Computed values

| Compound | Symmetry | Theory | Result |
|---|---|---|---|
| Mo₂N | R3̄m | r2SCAN meta-GGA | bare Drude plasma energy 4.64 eV; unscreened plasma energy (minimum over polarisation directions) 3.90 eV; lowest plasmon frequency 13.22 eV; percentage of solar radiation absorbed by an opaque slab 44 %; daylight transmission at 10 nm thickness 21 %; spectral extent of optical hyperbolicity 0.00 eV |
| InMnYS₃ | Pnma | r2SCAN meta-GGA | energy offset ΔE to the next same-spin valence band 0.00 eV |
| AgPO2F2 | C2/c | r2SCAN meta-GGA | electron effective mass m* 0.98 m0 |
| tau-Al₃Ni₂₀B₆ | - | r2SCAN meta-GGA | dip position in the reflection spectrum 440 nm; dip reflectivity R_dip 43 % |
| Mg₅Sc₄ | I4/mmm | r2SCAN meta-GGA | Sc 3d PDOS per atom integrated over occupied states 2.1; centroid of the occupied Sc 3d PDOS (E_F = 0) -0.86 eV |
| Y3Rh2Ir7 | R-3m | r2SCAN meta-GGA | Y 4d PDOS per atom integrated over occupied states 2.0; centroid of the occupied Y 4d PDOS (E_F = 0) -2.85 eV; Rh 4d PDOS per atom integrated over occupied states 8.3; centroid of the occupied Rh 4d PDOS (E_F = 0) -2.69 eV; Ir 5d PDOS per atom integrated over occupied states 7.9; centroid of the occupied Ir 5d PDOS (E_F = 0) -3.15 eV |
| NbSc₄N₅ | Immm | r2SCAN meta-GGA | nearest-neighbour bond length d(Nb–N) 2.22 Å; nearest-neighbour bond length d(Sc–N) 2.22 Å |
| InPd₆Zr | P4/mmm | r2SCAN meta-GGA | volume per atom 16.0 Å^3/atom |
| C₆H₈AgIN₂ | P1̄ | r2SCAN meta-GGA | bandgap (r2SCAN, SOC not included) 2.63 eV |
| Ru₃Sc₃GeP₂ | P6̄2m | r2SCAN meta-GGA | CIELAB lightness L* 73; CIELAB a* 4; yellowness (b*) -2; CIELAB chroma C* 4 |
| pyrochlore V₂Lu₂O₇ | - | r2SCAN+U | spin splitting between the valence band edges 1.12 eV; energy of the other spin channel's band edge above the conduction band minimum 1.00 eV |
| OsCaNa₂Cl₈ | P2/m | r2SCAN+rVV10 | Ca NQCC (absolute value) 4.59 MHz; position of the highest-frequency peak in the calcium NQR spectrum 0.927 MHz |